First-principles data

TM gives cubic ZnPbSi (space group F-43m) a mixing enthalpy with respect to Fm-3m Zn<sub>2</sub>Si and Fm-3m Pb<sub>2</sub>Si of 184.6 meV per atom.